Computed values

formula; space group; method; result
triclinic CsIn2PuI6; P1; r2SCAN+rVV10; "calculated least direct gap 0.79 eV; calculated band gap with spin-orbit coupling 0.82 eV"
C5H6N2O5; P-1; DFT-HSE06; "calculated least direct gap 3.69 eV; calculated band gap with spin-orbit coupling 3.53 eV"
monoclinic ordered PbZr0.5Ti0.5O3; Cm; DFT-HSE06; "calculated least direct gap 3.89 eV; calculated band gap with spin-orbit coupling 3.64 eV; calculated least direct gap with spin-orbit coupling 3.64 eV"
triclinic K2UAs2Se6; P-1; DFT-HSE06; calculated least direct gap 2.30 eV
monoclinic LiAg3Pt2O6; C2/m; DFT-HSE06; "calculated least direct gap 2.72 eV; calculated band gap with spin-orbit coupling 2.35 eV; calculated least direct gap with spin-orbit coupling 2.73 eV"
monoclinic Ra2Lu(BO3)2Cl; P21/m; DFT-r2SCAN; "calculated least direct gap 4.60 eV; calculated band gap with spin-orbit coupling 4.50 eV"
monoclinic C12H32CaO19; C2; DFT-HSE06; "calculated least direct gap 6.57 eV; calculated band gap with spin-orbit coupling 6.49 eV"
monoclinic Na6H5Cl; C2/m; DFT-HSE06; "calculated least direct gap 5.22 eV; calculated band gap with spin-orbit coupling 5.14 eV"